First-principles data

compound; symmetry; case; theory; remark; result; observed
CsHg2GaSe4; I222; (001)-oriented surface, film 13.7 angstroms in thickness; LDA; -; conduction band minimum below the vacuum level 4.22 eV; -
Al3Ga2N3As2; C2; -; LDA; doubtful: it includes the strain energy of another functional's geometry; alloy formation enthalpy from the C2 parent compounds Ga5N3As2 and Al5N3As2 36.19 meV per atom; -
Al2BP3; Imm2; (100)-oriented surface, film 5.4 angstroms in thickness; LDA; -; ionization potential 5.60 eV; -
Sc8GeAs5; I-4; P substituting for As (P(As)) (site 1 of 2), 1/10 substitution; PBEsol; -; ΔE_sub -0.28 eV; -
YNi2Cu; R-3m; (11-20)-oriented surface, film 8.1 angstroms in thickness; r²SCAN; -; "average nearest-neighbour interatomic distance 2.437 Å; vertical distance between the film's topmost and bottommost nuclei 6.094 Å; shortest interatomic distance d_min 2.347 Å"; -
Cd2Zn2Hg2S5Te; P1; -; Stillinger-Weber (force field); -; "modulus of rigidity (Hill average) 30.53 GPa; Hill-averaged Young's modulus 79.60 GPa; frequency of the highest optical mode at Γ in the computed cell 434.3 cm^-1; alloy formation enthalpy from the P3 parent compounds Cd2Zn4S5Te and Cd2Hg4S5Te 4.370 meV per atom; ν (Hill average) 0.303; polycrystalline longitudinal sound velocity 4.288 km s⁻¹"; -
Cr3Au5; Cmmm; Cu substituting for Cr (8-fold site), 8.33% Cu; r²SCAN; not the ground state; "D(E) averaged from about 0.4 eV below to about 0.4 eV above E_F 0.516 states/eV per atom; electron spin polarization in an energy window around E_F 38.99 %; cell spin magnetic moment 47.67 Bohr magnetons; highest spin magnetic moment among all atomic sites 4.004 Bohr magnetons"; -
Zr2V3Al; R-3m; -; r²SCAN; -; "cell parameter a 5.085 Å; lattice parameter c 13.57 Å"; -
Rb2PdCl3I; Amm2; (110)-oriented surface, film 4.1 angstroms in thickness; sX-LDA; -; calculated band gap E_g 2.82 eV; -
LiH3SO; C2/m; -; rev-vdW-DF2; -; formation energy per atom -0.86 eV per atom; -
IrAs3; Im-3; Pd substituting for Ir, 1 in 8; LDA; doubtful: it includes the strain energy of another functional's geometry; ΔE_sub 1.20 eV; -
Ba2FeTaO6; Fm-3m; neutral Ta monovacancy (V(Ta)), 40-atom supercell; r²SCAN; not the ground state; "average nearest-neighbor outward relaxation at the defect site 0.310 Å; greatest distance moved by any host atom 0.310 Å"; -
Pt3Bi2Se2; I213; Pb substituting for Pt, 1 in 12; AM05; doubtful: it includes the strain energy of another functional's geometry; ΔE_sub 1.47 eV; -
TiAu2; I4/mmm; Pd substituting for Au, 1 in 18; PBEsol; -; "D(E) averaged from about 0.4 eV below to about 0.4 eV above E_F 0.683 states/eV per atom; electron spin polarization in an energy window around E_F 12.01 %; cell spin magnetic moment 1.559 Bohr magnetons; highest spin magnetic moment among all atomic sites 0.192 Bohr magnetons"; -
Na4CdAs2; R-3m; (11-20)-oriented surface, film 10.2 angstroms in thickness; HSE06; -; "average nearest-neighbour interatomic distance 2.726 Å; vertical distance between the film's topmost and bottommost nuclei 7.721 Å; shortest interatomic distance d_min 2.486 Å"; -
B2 DyAl; -; -; PBEsol+SOC; -; net spin moment 2.31 μB/atom; -
Ge8Si5C3; Cm; -; BEEF-vdW; -; D(E) averaged from about 0.4 eV below to about 0.4 eV above E_F 0.103 states/eV per atom; -
ZrMo3Hf2Ta2C4N4; C2/m; -; r²SCAN; -; "density ρ 11.15 g/cm³; average nearest-neighbour interatomic distance 2.173 Å; cell parameter a 10.55 Å; cell length b 3.154 Å; lattice parameter c 10.99 Å; conventional unit cell angle β 101.8 deg"; -
MnBSi; P2_1/m; (010)-oriented surface, film 5.7 angstroms in thickness; PBEsol; -; "average nearest-neighbour interatomic distance 1.919 Å; vertical distance between the film's topmost and bottommost nuclei 4.531 Å; shortest interatomic distance d_min 1.711 Å"; -
LiNbO3-type ZnSnO3; -; -; rSCAN; -; "calculated largest gap near E_F 1.957 eV; calculated energy separation between the highest filled and lowest empty states 1.957 eV"; band gap = 3.4 eV
Nb2Ni3Si; P6_3/mmc; (10-10)-oriented surface, film 12.5 angstroms in thickness; PET-OMat-S (machine-learned potential); -; surface energy σ 2.32 J m⁻²; -
Ba2AuSe; Cmcm; -; PBEsol; -; mean atomic volume 34.0 Å³ per atom; -
Au5Cu4Ga2; C2/m; (100)-oriented surface, film 4.3 angstroms in thickness; LDA; -; calculated band gap E_g 0.00 eV; -
ZrPd5In4; P4/mmm; (110)-oriented surface, film 4.7 angstroms in thickness; r²SCAN; -; D(E) averaged from about 0.2 eV below to about 0.2 eV above E_F 0.481 states/eV per atom; -
Rb2CaZn2Se3S; Cm; -; r²SCAN; doubtful; reciprocal of the direction-averaged inverse hole effective mass 0.817 m_e; -
In4GaAl2As7; Cm; Ge substituting for As (Ge(As)) (site 3 of 7), 1/21 substitution; HSE06; -; "calculated largest gap near E_F 1.011 eV; calculated energy separation between the highest filled and lowest empty states 0.000 eV"; -
GaB2P2Sb; P3m1; (11-20)-oriented surface, film 9.0 angstroms in thickness; r²SCAN; -; conduction band minimum below the vacuum level 4.52 eV; -
AlB5N6; P3m1; -; RS-DDH; -; "calculated largest gap near E_F 5.090 eV; calculated energy separation between the highest filled and lowest empty states 5.090 eV"; -
Mg4Au3Ga; P4/mmm; neutral Au antisite on the Ga site (Au(Ga)), 32-atom supercell; HSE06; -; D(E) averaged from about 0.4 eV below to about 0.4 eV above E_F 0.236 states/eV per atom; -
LaPd4Zn; Cmmm; neutral Zn monovacancy (V(Zn)), 36-atom supercell; r²SCAN; -; "average nearest-neighbor outward relaxation at the defect site -0.022 Å; greatest distance moved by any host atom 0.046 Å"; -
RhTe6Br3; R-3c; Se substituting for Br, 1 in 12; HSEsol; -; "calculated largest gap near E_F 1.279 eV; cell spin magnetic moment 1 Bohr magnetons; highest spin magnetic moment among all atomic sites 0.193 Bohr magnetons"; -
InGa7P7As; Cm; -; HSE06; -; "calculated largest gap near E_F 2.132 eV; calculated energy separation between the highest filled and lowest empty states 2.132 eV"; -